Simulation summary

Within DFT (r2SCAN), LiInS2 (R3m) is found to have an electron effective mass of 0.21 m_e.
Ga4Al2AsP5 (Cm) was studied in DFT (r2SCAN), where its static relative permittivity equals 10.8.
Within DFT (LDA), LaZnAs (P63/mmc) is found to have a V/N of 21.2 Å3/atom.
Within DFT (LDA), K5AuI4 (I4/mmm) is found to have a V/N of 38.6 Å3/atom.
HfTiMnAu (P4mm) was studied in HSE03, where its V/N equals 16.3 Å3/atom.
Within DFT (r2SCAN), Mo2RhCo (Pmmm) (+3.6% axial strain along [001] at fixed cross-section) is found to have a mean nearest-neighbour (NN) spacing of 2.645 Å, a min. Co–1NN distance of 2.666 Å and a distance from Co to its farthest first-shell neighbor of 2.774 Å.
Within DFT (LDA), magnesium boron nitride (P4/mmm) (under 15 GPa) is found to have a wavenumber of the lowest-lying optical phonon at the Brillouin zone centre (negative if imaginary) of 141.4 cm-1.
Ga4AlBN6 (R3) (-2% axial strain in the [0001] direction) was studied in DFT (r2SCAN), where its E_strain equals 4.914 meV/atom and its axial stress under uniaxial loading (tensile positive) equals -7.667 GPa.